Simulation summary

When a surface Al atom (bonded to 3 O, and to Cl of the adsorbate; 0.4 Å above the adsorbate-free surface's top heavy atom; Al-O 1.71 to 1.81 Å, Al-adsorbate Cl 2.23 Å) beside intact adsorbed SnCl4 on pristine α-Al$_2$O$_3$(0001) (0.73 nm⁻² coverage) is calculated with PBEsol ΔSCF on r2SCAN+rVV10 geometries (remark: its lab check passed, but had no case like this; partly dissociated, with a bond stretched by over 18%; at best metastable, as a reacted form is lower), the ΔBE(Al 2p3/2) vs. the substrate peak is 0.22 eV.
When an Al atom (in C2H6Al; bonded to 2 C, and to 2 O of the surface) of reacted AlMe3 (split into C2H6Al (on O) and C2H6 (with CH3 from the slab, with no bond to the surface)) on α-cristobalite SiO2(101) with 4.9 OCH3 per nm² (coverage 0.61 per nm²) is calculated with r2SCAN ΔSCF on r2SCAN+rVV10 geometries (remark: not checked against measurements; other products may be lower), the E$_B$(Al 2p3/2) − E$_B$(Al 2p3/2, Al bonded to 3 C in gaseous AlMe3) is -1.53 eV, the initial-state contribution to the Al 2p3/2 core-level binding-energy shift relative to Al bonded to 3 C in gaseous AlMe3 is -0.72 eV and the final-state (screening) contribution to the Al 2p3/2 core-level shift relative to Al bonded to 3 C in gaseous AlMe3 is -0.81 eV.
We ran HSE06 ΔSCF on r2SCAN+rVV10 geometries on an Al atom (bonded to 3 Cl, and to O of the surface) of intact adsorbed AlCl3 on clean monoclinic HfO$_2$($\bar{1}$11) slab (0.76 nm⁻² coverage) (remark: not checked against measurements) and found that its shift in Al 2p3/2 core ionisation energy relative to aluminum attached to 3 Cl in AlCl$_3$ gas is -2.73 eV.